Computed values

Formula  Symmetry  System  Theory  Remark  Result
(11-20) Ba2PdGe surface  R3m, no. 160  9.0 Å thick film  r²SCAN+SOC  -  density of electronic states g(E) within roughly 0.2 eV on either side of the Fermi level 0.783 states/eV per atom
BiSb5Se9  Cm, no. 8  -  PET-OMat-S+D3(BJ) (machine-learned potential)  -  Hill shear modulus 19.76 GPa; polycrystalline Young's modulus (Hill) 50.68 GPa; highest zone-center phonon frequency of the computed cell 204.2 1/cm; energy relative to the composition-weighted average of Bi2Se3 and Sb2Se3 in their R-3m forms -0.920 meV per atom; VRH Poisson's ratio 0.282
L12 AuCu3  -  ruthenium-for-copper substitution, 1 in every 24 substituted  MACE-MPA-0 (machine-learned potential)  -  substitution energy 1.31 eV
(100) HfNb2Si2 surface  P4/mbm, no. 127  3.4 Å thick film  MS0  -  workfunction 4.04 eV
Zr6MnSi2  P-62m, no. 189  -  r2SCAN  -  unit cell dimension a 7.478 Å; c lattice constant 3.587 Å
Ba3NiRu2Ir3As6  F222  -  PET-OMat-S (machine-learned potential)  -  formation energy from the elements -0.66 eV per atom
PdCu4  C2/m, no. 12  nickel-for-palladium substitution, 1 in every 6 substituted  r2SCAN  -  density of electronic states g(E) within roughly 0.4 eV on either side of the Fermi level 0.333 states/eV per atom
A15 Nb3Pt  Pm-3n  Y substituting for Pt, 1 in 8  r2SCAN  -  density of electronic states g(E) within roughly 0.4 eV on either side of the Fermi level 0.993 states/eV per atom
Cu2ZnGeTe4  I-4  -  PET-MAD-S 1.6 (machine-learned potential)  -  formation energy from the elements -0.24 eV per atom
(100) CuNb2O6 surface  P-1, no. 2  7.3 Å thick film  r2SCAN  not the ground state  electron affinity χ 5.29 eV
RuPt2Al4  R-3m  (10-11) surface, 10.8 Å film  HSE12s+SOC  -  workfunction 4.41 eV
K2MgC2O6  R-3m, no. 166  gallium-for-magnesium substitution, 1 in every 4 substituted  r2SCAN  -  unit cell dimension a 5.171 Å; c lattice constant 17.32 Å; mean distance between the dopant and its 6 nearest neighbours 2.205 Å; relative change in volume per atom 1.477 %
Na2CdSiSe4  I-4, no. 82  vanadium-for-silicon substitution, 1 in every 4 substituted  PBEsol  -  M_tot per cell 0.999 μB; maximum local spin moment 0.963 μB
(100) K4AgCl5 surface  I4, no. 79  14.3 Å thick film  r²SCAN+D4  doubtful: it includes the strain energy of another functional's geometry  surface energy per unit area 0.24 J/m2
Mg2Ge2SbAs2P  C2, no. 5  -  MS2  -  volume per atom 25.4 Å³/atom
HZn2BO4  P21, no. 4  neutral oxygen vacancy (site 4 of 4), 32-atom supercell, elemental reference states  LDA  doubtful: it includes the strain energy of another functional's geometry  defect formation enthalpy ΔH_f 5.50 eV
NiPt  -  (001) film, about 8 Å thick, with Ru for the outermost Ni  GAM  doubtful  total magnetic moment per atom 0.94 μB per atom
YLuSc2O6  R3, no. 146  neutral lutetium vacancy, calculated in a cell of 40 atoms  HSE06  -  mean outward relaxation of the nearest neighbours around the defect 0.245 Å; maximum host-atom displacement Δr_max 0.293 Å
FeCoPd2P2  P-4m2, no. 115  -  HSE06  -  density of electronic states g(E) within roughly 0.4 eV on either side of the Fermi level 0.338 states/eV per atom
Y2RhPt5  Pbam, no. 55  neutral hydrogen at an interstitial site, calculated in a cell of 32 atoms  r2SCAN  -  maximum host-atom displacement Δr_max 0.107 Å
MgZn2Se3  I-4m2, no. 119  neutral copper at an interstitial site, 30-atom supercell, elemental reference states  MS0  doubtful: it includes the strain energy of another functional's geometry  defect formation enthalpy ΔH_f 2.73 eV
CaAgAuGeS4  C2  -  PBEsol  -  harmonic mean of the directional hole effective masses 0.439 m_0
Ta4AlGe  I422, no. 97  neutral antisite tantalum on the germanium sublattice, calculated in a cell of 24 atoms  r2SCAN  -  density of electronic states g(E) within roughly 0.4 eV on either side of the Fermi level 0.661 states/eV per atom
MgCd2Zn2S5  Cm, no. 8  -  HISS+SOC  -  calculated smallest direct gap 3.325 eV; harmonic mean of the directional hole effective masses 0.536 m_0